Relaxed structures from a DFT study of interstitial O near the interface of amorphous HfO2 on amorphous InGaZnO4

They can include metastable forms and reference structures, such as a clean host or a free molecule. Learned potentials proposed many of the starting structures, and made any amorphous part.

A periodic cell (Ga20Hf40In20O161Zn20, charge -2), relaxed in r2SCAN:
261
Lattice="11 0 0 0 11 0 0 0 26.3517" pbc="T T T"
O 7.889 1.018 0.046
O 6.066 8.38 0.081
In 1.718 9.312 0.248
O 5.158 0.092 0.478
O 4.373 5.709 0.451
Ga 0.869 4.346 0.727
O 3.436 8.268 0.684
In 9.521 2.166 0.896
O 10.357 5.592 0.889
Zn 5.202 2.029 1.022
O 0.194 7.965 1.126
O 7.593 9.779 1.531
Zn 6.963 7.498 1.598
O 7.165 5.424 1.707
In 4.821 9.586 1.84
O 0.729 10.304 1.837
In 1.856 1.051 1.944
In 9.674 9.596 1.853
O 0.746 2.865 2.004
O 1.827 5.393 1.978
Zn 7.25 0.609 2.055
O 3.638 2.157 2.227
Ga 8.979 5.522 2.243
In 3.622 6.612 2.225
O 6.636 2.455 2.312
O 8.773 7.473 2.297
Ga 0.631 6.781 2.486
O 9.259 0.835 2.608
O 9.205 3.663 2.658
O 5.349 7.769 2.781
Zn 2.926 3.782 2.917
O 3.169 10.445 2.85
Zn 6.158 4.226 2.953
O 1.954 7.85 3.134
O 5.807 10.904 3.377
O 4.459 4.918 3.462
O 10.427 5.941 3.638
Ga 1.558 9.635 3.596
Zn 4.166 0.925 3.77
Zn 8.079 2.482 3.844
In 0.071 3.86 3.813
O 10.309 9.332 3.912
O 1.188 0.646 4.095
O 7.62 6.058 4.535
In 9.087 7.655 4.51
In 10.149 0.423 4.604
O 1.961 4.061 4.58
In 5.756 7.269 4.775
Ga 6.773 10.461 4.859
O 6.672 3.362 4.958
O 3.637 6.889 4.95
O 7.263 8.739 4.969
O 8.092 0.804 5.157
O 10.182 2.663 5.225
O 3.643 1.758 5.413
O 2.009 9.472 5.442
In 3.59 4.883 5.573
Ga 7.206 4.859 5.883
Zn 5.324 2.238 6.089
Ga 2.953 8.068 6.148
In 1.945 0.635 6.157
O 5.845 0.191 6.275
O 5.583 5.658 6.294
O 9.901 7.564 6.43
O 10.908 10.809 6.489
O 4.717 8.567 6.681
Zn 0.339 8.858 6.827
Ga 7.692 1.131 7.038
Ga 10.62 3.11 6.975
O 8.3 4.94 7.35
O 0.049 4.836 7.396
O 1.791 7.481 7.421
Ga 4.746 10.25 7.473
O 0.954 1.966 7.65
O 6.448 2.403 7.64
O 3.214 4.524 7.572
Ga 9.713 6.152 7.561
Zn 5.476 7.033 7.683
O 9.155 2.251 7.774
O 2.991 10.681 7.792
O 8.411 10.662 7.835
Zn 1.693 5.662 8.151
In 10.301 0.439 8.475
O 7.134 7.344 8.59
O 0.468 9.617 8.817
O 5.751 10.591 8.931
In 7.802 3.571 8.96
In 7.417 9.312 9.053
O 4.444 6.448 9.171
O 10.107 6.786 9.249
Zn 1.936 2.215 9.256
Ga 4.124 4.525 9.27
Zn 5.48 1.473 9.475
O 3.878 2.661 9.525
Ga 2.279 9.886 9.456
O 6.027 4.484 9.976
Ga 10.664 8.46 10.038
O 3.816 8.979 9.979
O 2.371 5.426 10.126
O 7.189 2.011 10.255
O 2.076 0.437 10.391
O 10.141 1.161 10.421
O 9.034 9.586 10.373
In 6.262 6.609 10.456
Ga 3.192 7.193 10.478
O 9.059 4.154 10.556
O 1.557 8.175 10.75
Ga 9.652 5.93 10.904
O 1.398 2.814 11.03
O 6.462 8.778 10.977
Ga 4.939 9.856 11.236
O 5.031 0.692 11.316
In 8.361 0.656 11.313
In 3.36 1.857 11.606
O 7.974 6.391 11.624
Zn 0.564 0.6 11.691
Zn 6.767 3.361 11.717
Ga 1.748 4.473 11.737
O 10.205 7.682 11.652
O 4.541 6.765 11.792
O 0.008 5.214 12.011
O 3.574 3.957 12.105
In 8.306 8.547 12.229
In 9.859 3.295 12.373
Ga 0.882 8.167 12.628
O 0.369 9.944 12.668
O 7.965 2.197 12.849
Ga 4.507 5.297 12.851
O 7.713 10.533 12.915
O 4.386 9.455 12.953
O 10.806 1.685 13.206
O 6.211 4.551 13.168
O 2.017 6.769 13.317
O 2.698 1.062 13.408
O 1.334 3.998 13.695
Zn 7.78 5.856 13.718
Zn 5.712 8.492 13.839
O 7.387 7.733 13.887
O 9.418 4.647 14.028
O 10.673 7.754 14.126
Hf 0.245 5.816 14.236
Zn 3.239 10.365 14.19
Zn 10.415 9.796 14.329
Hf 1.377 2.162 14.432
Hf 7.415 0.875 14.525
O 4.3 5.572 14.682
O 2.05 8.917 14.88
O 5.656 2.243 15.027
Hf 3.07 7.228 15.246
O 8.953 10.732 15.26
Hf 5.663 4.222 15.355
O 0.623 0.163 15.544
O 4.838 8.218 15.555
O 8.455 2.249 15.669
O 7.361 5.135 15.694
O 6.101 10.804 15.739
O 1.694 5.776 15.793
O 2.874 2.602 15.906
O 0.103 2.685 15.996
O 10.227 5.899 16.059
Hf 9.202 4.168 16.177
O 3.332 10.793 16.159
Hf 9.957 1.02 16.479
Hf 4.549 1.272 16.518
Hf 1.43 9.678 16.726
O 7.603 7.795 16.915
Hf 6.061 9.086 17.002
O 2.529 7.787 17.215
O 10.9 8.203 17.17
O 5.393 4.244 17.32
Hf 1.773 3.215 17.542
Hf 0.678 6.356 17.47
O 10.947 4.24 17.726
O 10.321 10.502 17.807
O 5.901 1.463 18.047
O 8.336 4.495 17.974
Hf 6.815 6.045 18.102
O 5.248 7.45 18.079
Hf 9.077 8.622 18.12
O 9.353 1.861 18.284
O 3.501 2.222 18.325
O 7.614 10.043 18.319
O 2.212 10.178 18.454
O 2.161 5.06 18.578
O 4.987 9.973 18.592
O 1.043 1.827 18.732
Hf 3.593 8.448 19.037
Hf 5.261 3.201 19.155
O 8.179 7.082 19.234
Hf 9.82 3.647 19.284
O 10.637 6.118 19.346
Hf 9.861 0.338 19.643
Hf 6.325 0.214 19.701
Hf 2.632 0.761 19.723
O 5.886 5.228 19.699
O 1.724 7.696 19.739
O 10.027 8.976 19.948
O 6.883 2.476 20.191
O 4.615 1.233 20.418
Hf 1.409 5.686 20.375
O 8.695 4.691 20.564
O 8.176 0.007 20.712
O 0.61 0.11 20.689
O 0.435 3.97 20.731
O 4.308 7.553 20.718
O 3.035 9.861 20.677
O 9.757 2.094 20.775
O 4.191 3.796 20.8
Hf 9.289 6.598 20.93
Hf 0.857 9.049 21.048
O 2.315 1.965 21.4
O 6.026 9.913 21.481
Hf 4.694 5.679 21.579
Hf 7.528 3.538 21.755
O 0.178 6.988 21.774
Hf 0.426 2.204 21.887
O 7.948 7.785 21.858
O 2.563 5.874 22
Hf 4.15 2.3 22.333
O 6.527 5.203 22.296
Hf 4.225 9.193 22.289
Hf 7.945 9.74 22.338
O 2.112 8.632 22.642
O 10.103 9.533 22.567
O 4.043 0.199 22.864
O 6.177 2.393 22.898
O 8.962 5.607 22.883
O 5.122 7.371 23.143
O 4.178 4.257 23.223
O 8.722 2.881 23.259
O 0.641 0.788 23.477
O 0.414 3.373 23.536
Hf 1.543 6.909 23.453
Hf 7.254 6.719 23.582
O 8.523 0.124 23.956
O 7.307 8.761 24.091
O 3.27 2.105 24.314
Hf 9.7 4.394 24.359
Hf 10.399 10.406 24.366
O 3.967 9.246 24.54
O 6.12 0.286 24.586
Hf 7.332 1.955 24.576
O 0.099 5.998 24.623
O 2.961 6.294 24.709
Hf 4.119 0.223 24.89
O 5.904 5.803 24.908
O 0.604 8.62 24.897
Hf 1.207 2.043 25.028
Hf 4.006 4.325 25.185
O 8.484 6.348 25.273
Hf 4.58 7.384 25.339
O 8.245 3.575 25.627
O 5.568 3.052 25.752
Hf 7.266 9.997 25.781
O 10.775 0.803 25.919
O 10.749 3.333 25.941
Hf 10.151 7.267 25.874
O 9.295 9.257 25.909
O 2.262 3.674 26.03
O 2.369 0.382 26.126
Zn 6.838 4.777 26.274

A periodic cell (Ga20Hf40In20O161Zn20, charge -2), relaxed in r2SCAN:
261
Lattice="11 0 0 0 11 0 0 0 26.3517" pbc="T T T"
O 7.88 1.033 0.057
O 6.066 8.394 0.082
In 1.732 9.323 0.232
O 5.188 0.085 0.467
O 4.37 5.723 0.454
Ga 0.855 4.367 0.726
O 3.445 8.278 0.686
In 9.496 2.185 0.911
O 10.346 5.601 0.876
Zn 5.238 2.022 1.018
O 0.223 7.968 1.111
O 7.605 9.782 1.534
Zn 7.003 7.519 1.576
O 7.182 5.436 1.716
In 4.847 9.583 1.833
O 0.735 10.308 1.822
In 1.865 1.059 1.921
In 9.686 9.598 1.857
O 0.781 2.886 2.005
O 1.844 5.41 1.957
Zn 7.268 0.591 2.095
O 3.661 2.15 2.195
In 3.649 6.619 2.249
O 6.671 2.428 2.319
Ga 8.992 5.529 2.263
O 8.809 7.482 2.28
Ga 0.659 6.793 2.473
O 9.271 0.842 2.635
O 9.228 3.668 2.665
Zn 2.918 3.779 2.845
O 5.397 7.767 2.756
O 3.19 10.461 2.797
Zn 6.22 4.192 2.947
O 1.98 7.853 3.129
O 4.502 4.859 3.401
O 5.829 10.876 3.41
O 10.468 5.948 3.631
Ga 1.592 9.645 3.559
Zn 4.195 0.931 3.738
In 0.103 3.861 3.817
Zn 8.149 2.451 3.879
O 10.36 9.312 3.902
O 1.22 0.654 4.069
O 2.003 4.067 4.543
O 7.729 6.01 4.506
In 9.171 7.634 4.53
In 10.195 0.394 4.614
In 5.862 7.241 4.723
O 3.741 6.865 4.842
Ga 6.804 10.428 4.885
O 6.727 3.326 4.97
O 7.342 8.713 4.954
O 8.145 0.746 5.205
O 10.193 2.649 5.207
O 3.719 1.734 5.404
O 2.133 9.491 5.365
In 3.71 4.843 5.456
Ga 7.298 4.824 5.871
Ga 3.039 8.055 6.026
In 2.029 0.572 6.113
Zn 5.391 2.183 6.122
O 5.686 5.662 6.239
O 5.922 0.135 6.341
O 9.926 7.52 6.475
O 10.982 10.751 6.464
O 4.793 8.53 6.631
Zn 0.377 8.807 6.868
Ga 10.677 3.064 6.953
Ga 7.735 1.034 7.089
O 1.846 7.401 7.227
O 3.356 4.399 7.427
O 0.102 4.791 7.365
O 8.362 4.881 7.362
Ga 4.825 10.154 7.546
O 1.029 1.917 7.587
Ga 9.76 6.105 7.61
Zn 5.653 7.057 7.615
O 6.525 2.346 7.677
O 9.239 2.197 7.79
O 3.054 10.598 7.76
Zn 1.813 5.583 7.93
O 8.507 10.616 7.935
In 10.4 0.417 8.472
O 7.254 7.319 8.609
O 0.405 9.576 8.805
In 7.922 3.51 8.99
O 4.58 6.373 9.026
O 5.896 10.528 8.961
Zn 2.157 1.996 9.109
Ga 4.296 4.463 9.084
In 7.596 9.247 9.181
O 10.12 6.654 9.33
Ga 2.316 9.703 9.404
Zn 5.59 1.412 9.475
O 4.002 2.632 9.515
O 3.997 8.924 9.836
O 6.137 4.452 9.909
O 2.492 5.294 9.858
Ga 10.82 8.294 10.103
Ga 3.318 7.133 10.237
O 1.71 8.014 10.188
O 2.236 0.326 10.269
O 7.279 1.953 10.292
In 6.36 6.574 10.446
O 10.153 1.056 10.47
O 9.175 9.408 10.601
O 9.126 4.027 10.68
O 1.434 2.612 10.873
Ga 9.759 5.781 11.013
O 6.577 8.736 11.041
Ga 5.026 9.799 11.138
O 5.119 0.644 11.317
Ga 1.779 4.338 11.264
In 8.366 0.542 11.359
Zn 0.679 0.474 11.533
In 3.43 1.818 11.57
O 8.07 6.341 11.642
O 4.513 6.651 11.64
Zn 6.861 3.293 11.719
O 10.499 7.425 11.737
O 0.216 4.915 12.042
O 3.33 3.924 12.211
O 1.188 9.795 12.372
In 9.99 3.055 12.482
In 8.415 8.424 12.464
Ga 4.439 5.238 12.757
O 4.358 9.318 12.794
O 8.034 2.145 12.908
O 6.053 4.396 13.074
Ga 0.556 8.265 13.097
O 7.874 10.557 13.103
O 10.85 1.274 13.258
O 2.881 1.032 13.376
Zn 2.795 10.081 13.498
Zn 7.558 5.689 13.586
O 1.641 6.809 13.607
Zn 5.55 8.386 13.844
O 9.387 4.644 13.885
O 7.158 7.548 13.856
O 9.971 8.689 13.921
Zn 9.929 10.563 14.046
O 1.049 3.483 14.122
Hf 0.422 5.298 14.248
O 4.168 5.692 14.545
Hf 7.332 1.025 14.624
Hf 1.515 1.591 14.702
O 1.935 8.947 14.93
O 5.743 2.283 15.158
Hf 2.946 7.249 15.347
O 0.272 0.015 15.452
Hf 5.184 4.181 15.489
O 7.04 5.093 15.545
O 4.687 8.26 15.598
O 8.63 10.946 15.626
O 8.62 2.491 15.654
O 5.865 10.829 15.733
O 10.237 5.985 15.826
O 3.366 3.01 15.945
O 1.757 5.597 15.934
O 2.77 0.319 16.042
Hf 8.848 4.472 16.05
O 0.625 2.23 16.437
Hf 4.487 1.234 16.55
Hf 9.884 1.175 16.64
Hf 1.22 9.731 16.744
O 7.508 7.829 16.964
Hf 5.964 9.137 17
O 2.355 7.846 17.248
O 10.739 8.228 17.198
O 5.319 4.463 17.447
Hf 0.528 6.355 17.424
O 10.854 4.28 17.529
Hf 1.848 3.362 17.568
O 8.249 4.715 17.934
O 10.261 10.611 17.907
O 5.87 1.584 18.064
O 5.132 7.588 18.141
Hf 6.689 6.156 18.206
Hf 8.966 8.716 18.174
O 3.434 2.214 18.335
O 9.275 1.961 18.4
O 7.461 10.098 18.363
O 4.804 10.161 18.438
O 2.076 10.305 18.431
O 2.053 5.175 18.62
O 1.02 2.251 19.083
Hf 3.462 8.58 19.062
Hf 5.204 3.273 19.204
Hf 9.893 3.773 19.255
O 10.562 6.115 19.306
O 8.104 7.195 19.304
Hf 6.246 0.307 19.704
Hf 9.771 0.442 19.756
Hf 2.535 0.887 19.758
O 5.792 5.347 19.795
O 1.617 7.822 19.779
O 9.934 9.08 19.988
O 6.806 2.55 20.23
O 4.551 1.302 20.43
Hf 1.365 5.826 20.408
O 8.619 4.738 20.476
O 0.541 0.213 20.722
O 4.2 7.639 20.722
O 2.978 9.962 20.671
O 8.079 0.107 20.766
O 9.673 2.233 20.844
O 4.111 3.851 20.818
O 0.33 4.166 20.854
Hf 9.24 6.606 20.941
Hf 0.753 9.148 21.103
O 5.972 9.925 21.447
O 2.299 2.005 21.512
Hf 4.66 5.743 21.612
Hf 7.59 3.566 21.777
O 0.113 7.064 21.784
Hf 0.403 2.337 21.888
O 7.941 7.806 21.9
O 2.525 5.944 22.027
O 6.507 5.209 22.306
Hf 4.17 9.23 22.281
Hf 4.145 2.355 22.36
Hf 7.882 9.766 22.357
O 2.061 8.703 22.647
O 10.065 9.59 22.57
O 4.033 0.233 22.871
O 6.186 2.445 22.909
O 8.923 5.555 22.851
O 5.095 7.387 23.123
O 4.155 4.307 23.24
O 8.729 2.89 23.328
O 0.575 0.857 23.475
Hf 1.512 6.973 23.479
O 0.418 3.439 23.573
Hf 7.228 6.721 23.581
O 8.488 0.131 23.976
O 7.249 8.786 24.093
O 3.279 2.14 24.342
Hf 9.679 4.427 24.403
Hf 10.369 10.455 24.38
O 3.946 9.265 24.536
O 6.107 0.323 24.576
Hf 7.308 1.998 24.601
O 0.068 6.042 24.616
O 2.93 6.346 24.727
Hf 4.112 0.246 24.887
O 5.885 5.83 24.913
O 0.581 8.65 24.894
Hf 1.191 2.067 25.026
Hf 3.989 4.348 25.202
O 8.48 6.355 25.245
Hf 4.567 7.411 25.345
O 8.229 3.606 25.677
O 5.564 3.078 25.761
Hf 7.245 10.03 25.782
O 10.77 0.817 25.939
Hf 10.132 7.298 25.884
O 9.275 9.27 25.908
O 10.733 3.336 25.955
O 2.243 3.706 26.026
O 2.363 0.394 26.114
Zn 6.809 4.808 26.29

A periodic cell (Ga20Hf40In20O161Zn20, charge -1, net moment 1 μB), relaxed in r2SCAN:
261
Lattice="11 0 0 0 11 0 0 0 26.3517" pbc="T T T"
O 7.878 1.034 0.059
O 6.064 8.396 0.079
In 1.727 9.325 0.233
O 5.185 0.086 0.471
O 4.367 5.725 0.451
Ga 0.852 4.364 0.727
O 3.442 8.281 0.684
In 9.498 2.181 0.914
O 10.346 5.602 0.877
Zn 5.233 2.022 1.018
O 0.219 7.97 1.111
O 7.605 9.78 1.533
Zn 7.003 7.523 1.573
O 7.181 5.439 1.709
In 4.842 9.583 1.836
O 0.733 10.308 1.829
In 1.867 1.057 1.927
In 9.685 9.594 1.861
O 0.776 2.881 2.006
O 1.841 5.405 1.962
Zn 7.262 0.587 2.095
O 3.66 2.15 2.203
In 3.643 6.622 2.24
O 6.66 2.424 2.331
Ga 8.989 5.529 2.264
O 8.805 7.481 2.289
Ga 0.656 6.792 2.473
O 9.264 0.843 2.64
O 9.224 3.668 2.667
Zn 2.917 3.781 2.848
O 5.393 7.765 2.753
O 3.189 10.456 2.811
Zn 6.211 4.196 2.923
O 1.98 7.849 3.132
O 4.503 4.865 3.403
O 5.831 10.87 3.422
O 10.468 5.948 3.635
Ga 1.588 9.639 3.565
Zn 4.199 0.931 3.74
In 0.103 3.862 3.815
Zn 8.138 2.451 3.872
O 10.358 9.311 3.91
O 1.22 0.648 4.077
O 7.729 6.002 4.504
In 9.171 7.63 4.535
In 10.193 0.397 4.611
O 2.004 4.06 4.552
In 5.862 7.23 4.713
O 3.743 6.866 4.856
Ga 6.803 10.419 4.896
O 6.73 3.31 4.996
O 7.338 8.703 4.973
O 8.144 0.742 5.21
O 10.199 2.65 5.212
O 3.724 1.718 5.415
O 2.106 9.475 5.386
In 3.712 4.84 5.455
Ga 7.299 4.822 5.869
Ga 3.04 8.051 6.04
In 2.026 0.57 6.112
Zn 5.397 2.179 6.12
O 5.688 5.658 6.244
O 5.938 0.126 6.369
O 9.929 7.52 6.487
O 10.972 10.757 6.47
O 4.788 8.534 6.652
Zn 0.385 8.811 6.851
Ga 10.684 3.064 6.952
Ga 7.743 1.043 7.082
O 1.855 7.402 7.256
O 3.363 4.393 7.431
O 0.102 4.787 7.393
O 8.361 4.886 7.367
O 1.031 1.914 7.595
Ga 9.763 6.105 7.619
Zn 5.649 7.054 7.611
Ga 4.823 10.158 7.557
O 6.512 2.33 7.703
O 9.238 2.205 7.792
O 3.054 10.61 7.772
Zn 1.821 5.575 7.922
O 8.501 10.632 7.953
In 10.406 0.417 8.47
O 7.251 7.313 8.616
O 0.412 9.572 8.808
In 7.923 3.514 8.978
O 4.586 6.373 9.039
O 5.873 10.509 9.011
Zn 2.17 1.983 9.105
Ga 4.304 4.462 9.079
In 7.61 9.239 9.165
O 10.096 6.644 9.356
Ga 2.31 9.701 9.402
Zn 5.609 1.429 9.462
O 4.012 2.629 9.524
O 3.983 8.91 9.842
O 6.144 4.458 9.904
O 2.499 5.296 9.862
Ga 10.824 8.285 10.102
Ga 3.31 7.123 10.242
O 1.702 8.011 10.217
O 2.252 0.32 10.283
O 7.289 1.95 10.289
In 6.349 6.573 10.444
O 10.166 1.065 10.469
O 9.192 9.414 10.582
O 9.038 4.043 10.748
O 1.442 2.612 10.867
Ga 9.748 5.78 11.041
O 6.599 8.726 11.045
Ga 5.063 9.814 11.064
O 5.136 0.657 11.313
Ga 1.778 4.339 11.259
In 8.382 0.551 11.359
Zn 0.694 0.478 11.533
In 3.436 1.832 11.569
Zn 6.931 3.329 11.704
O 8.049 6.367 11.694
O 4.51 6.679 11.665
O 10.482 7.432 11.756
O 0.208 4.91 12.027
O 3.325 3.928 12.219
In 8.451 8.455 12.428
O 1.198 9.773 12.359
In 10.017 3.041 12.513
Ga 4.445 5.237 12.752
O 4.428 9.407 12.784
O 8.053 2.134 12.912
O 6.063 4.402 13.05
Ga 0.565 8.258 13.122
O 7.87 10.54 13.089
O 10.865 1.244 13.252
O 2.877 1.016 13.357
Zn 2.804 10.075 13.477
Zn 7.585 5.635 13.59
O 1.646 6.791 13.598
O 7.135 7.533 13.815
Zn 5.553 8.429 13.849
O 9.388 4.642 13.882
O 9.965 8.695 13.924
O 1.023 3.464 14.098
Zn 9.938 10.574 14.055
Hf 0.424 5.289 14.25
O 4.175 5.688 14.543
Hf 7.336 1.032 14.621
Hf 1.548 1.587 14.723
O 1.935 8.932 14.896
O 5.747 2.279 15.163
Hf 2.944 7.233 15.341
O 0.288 0.015 15.453
Hf 5.189 4.176 15.489
O 7.047 5.088 15.522
O 4.702 8.261 15.559
O 8.637 10.949 15.613
O 8.624 2.491 15.652
O 5.87 10.82 15.72
O 10.236 5.99 15.813
O 3.344 2.978 15.914
O 1.755 5.586 15.927
O 2.785 0.294 16.03
Hf 8.86 4.468 16.07
O 0.625 2.233 16.433
Hf 4.491 1.227 16.555
Hf 9.889 1.177 16.642
Hf 1.226 9.724 16.74
O 7.508 7.84 16.936
Hf 5.972 9.159 17.015
O 2.361 7.851 17.227
O 10.741 8.226 17.189
O 5.303 4.46 17.436
Hf 0.522 6.35 17.425
O 10.83 4.279 17.512
Hf 1.844 3.362 17.57
O 8.223 4.721 17.927
O 10.251 10.608 17.901
O 5.872 1.586 18.06
O 5.12 7.597 18.114
Hf 6.681 6.162 18.208
Hf 8.969 8.72 18.168
O 3.432 2.214 18.323
O 9.277 1.964 18.397
O 7.447 10.091 18.355
O 4.793 10.176 18.427
O 2.066 10.309 18.424
O 2.038 5.178 18.61
O 1.016 2.26 19.075
Hf 3.456 8.586 19.064
Hf 5.202 3.274 19.207
Hf 9.902 3.771 19.267
O 10.554 6.11 19.297
O 8.096 7.201 19.291
Hf 6.245 0.317 19.715
Hf 9.774 0.444 19.756
Hf 2.533 0.889 19.759
O 5.784 5.351 19.785
O 1.611 7.824 19.765
O 9.93 9.081 19.978
O 6.802 2.548 20.231
O 4.546 1.309 20.425
Hf 1.361 5.831 20.41
O 8.612 4.735 20.465
O 0.544 0.213 20.716
O 4.199 7.642 20.71
O 2.979 9.966 20.662
O 8.08 0.108 20.758
O 9.678 2.233 20.842
O 4.107 3.854 20.814
O 0.329 4.168 20.853
Hf 9.232 6.603 20.939
Hf 0.746 9.148 21.101
O 5.969 9.933 21.439
O 2.295 2.009 21.507
Hf 4.653 5.747 21.615
Hf 7.588 3.571 21.782
O 0.108 7.063 21.773
Hf 0.402 2.336 21.9
O 7.938 7.807 21.893
O 2.522 5.951 22.023
O 6.502 5.213 22.298
Hf 4.167 9.236 22.281
Hf 4.142 2.36 22.364
Hf 7.881 9.767 22.356
O 2.058 8.705 22.637
O 10.064 9.593 22.561
O 8.916 5.549 22.841
O 4.032 0.237 22.869
O 6.184 2.449 22.909
O 5.09 7.391 23.116
O 4.149 4.31 23.238
O 8.729 2.889 23.326
O 0.575 0.858 23.475
Hf 1.509 6.978 23.483
O 0.419 3.441 23.576
Hf 7.224 6.722 23.577
O 8.487 0.129 23.974
O 7.246 8.786 24.087
O 3.276 2.141 24.34
Hf 9.676 4.427 24.403
Hf 10.367 10.454 24.38
O 3.943 9.268 24.53
O 6.104 0.324 24.578
Hf 7.306 1.999 24.603
O 0.064 6.043 24.611
O 2.926 6.35 24.724
Hf 4.111 0.248 24.889
O 5.881 5.835 24.907
O 0.581 8.649 24.89
Hf 1.19 2.066 25.031
Hf 3.986 4.349 25.203
O 8.48 6.353 25.237
Hf 4.565 7.415 25.343
O 8.225 3.607 25.673
O 5.56 3.08 25.762
Hf 7.245 10.03 25.781
O 10.768 0.812 25.937
Hf 10.131 7.298 25.882
O 9.273 9.267 25.904
O 10.728 3.334 25.956
O 2.24 3.705 26.028
O 2.362 0.396 26.118
Zn 6.809 4.813 26.282
